Simulation summary

| crystal | space group | functional | remark | formation energy per atom [eV/atom] |
|---|---|---|---|---|
| Ba2GeSe4 | P21/m | DFT-r2SCAN | - | -1.6 |
| hexagonal CaPdAs | P$\bar{6}$m2 | DFT (LDA) | doubtful: it includes the strain energy of another functional's geometry | -1.0 |
| Zn2HgSe2Te | Cm | SOGGA | - | -0.4 |
| rhombohedral CdZn$_{3}$GeO$_{6}$ | R3m | DFT-r2SCAN | - | -1.4 |
| trigonal ScAgS$_{2}$ | P3m1 | DFT (LDA) | doubtful: it includes the strain energy of another functional's geometry | -1.3 |
| orthorhombic InAl$_{2}$B$_{2}$N$_{5}$ | Imm2 | DFT-HSE06 | - | -0.7 |
| Zr2PdGe | P4/mmm | DFT-PBEsol | - | -0.6 |
| monoclinic Sr$_{2}$ZnCdO$_{2}$Te$_{2}$ | Cm | SevenNet-0 (machine-learned potential) | - | -1.6 |
| orthorhombic Pt$_{3}$Cu$_{2}$Ge | Cmmm | DFT (LDA) | doubtful: it includes the strain energy of another functional's geometry | -0.3 |
| rhombohedral Pb$_{3}$HgS$_{2}$Se$_{2}$ | R3m | SevenNet-0 (machine-learned potential) | - | -0.4 |
| orthorhombic CdZn$_{3}$Te$_{2}$Se$_{2}$ | Amm2 | DFT-r2SCAN | - | -0.7 |
| tetragonal CaNiSi$_{3}$ | I4mm | MS0 | doubtful: it includes the strain energy of another functional's geometry | -0.3 |
| half-Heusler HfRhAs | - | DFT (LDA) | - | -1.0 |
| trigonal Pd$_{2}$AuAgSn | P3m1 | DFT-PBEsol | - | -0.2 |
| tetragonal Sr$_{2}$Ca$_{4}$GeO$_{8}$ | I4/mmm | SevenNet-0+D3(BJ) (machine-learned potential) | - | -2.8 |
| Na2Ga2S3Se | C2 | DFT-PBEsol | - | -0.9 |